When CaH2 (space group Fm-3m) is calculated with GGA-PBEsol (remark: without LO-TO splitting), the highest-frequency Γ mode without LO–TO splitting is 938 cm^-1.
We ran GGA-PBEsol on Pb5S3Te2 (space group C2/m) (remark: without LO-TO splitting) and found that its highest-frequency Γ mode without LO–TO splitting is 194 cm^-1.
When SrMgCu2Ag2 (space group P-3m1, trigonal) is calculated with HSE06 hybrid DFT (remark: without LO-TO splitting), the highest-frequency Γ mode without LO–TO splitting is 196 cm^-1.
When YMn2Cu (space group R3m) is calculated with GGA-PBEsol (remark: doubtful: the run may have ended in a false, metastable or unconverged electronic or spin state; without LO-TO splitting), the highest-frequency Γ mode without LO–TO splitting is 334 cm^-1.
We ran MACE-MPA-0 (machine-learned potential) on Sr2MgN6C6O6 (space group R-3, rhombohedral) (remark: without LO-TO splitting) and found that its highest-frequency Γ mode without LO–TO splitting is 1475 cm^-1.
When B4N2PAs (space group P3m1, trigonal) (under 3 GPa) is calculated with r2SCAN meta-GGA (remark: without LO-TO splitting), the highest-frequency Γ mode without LO–TO splitting is 1009 cm^-1.
We ran MACE-MPA-0 (machine-learned potential) on V3Al (space group P4/mmm, tetragonal) (remark: without LO-TO splitting) and found that its highest-frequency Γ mode without LO–TO splitting is 285 cm^-1.
We ran GGA-PBEsol on CdLuAsS (space group R3m, rhombohedral) (lattice parameters set to CdInAsS values) (remark: without LO-TO splitting) and found that its highest-frequency Γ mode without LO–TO splitting is 301 cm^-1.
When LaSc2Ga3 (space group P4/mmm) (+1.6% biaxial strain in the (001) plane) is calculated with HSE06 hybrid DFT (remark: without LO-TO splitting), the highest-frequency Γ mode without LO–TO splitting is 230 cm^-1.
We ran r2SCAN meta-GGA on orthorhombic CsPbBr3 (space group Pnma, orthorhombic) (+1.6% [001] uniaxial strain, lateral dimensions fixed) (remark: without LO-TO splitting) and found that its highest-frequency Γ mode without LO–TO splitting is 146 cm^-1.
We ran GGA-PBEsol on CaNi2P4 (space group I4/mmm, tetragonal) (remark: without LO-TO splitting) and found that its highest-frequency Γ mode without LO–TO splitting is 527 cm^-1.
We ran HSE06 hybrid DFT on Ba2LaTaO6 (space group R-3) (+2.4% biaxial strain in the (10-10) plane) (remark: without LO-TO splitting) and found that its highest-frequency Γ mode without LO–TO splitting is 776 cm^-1.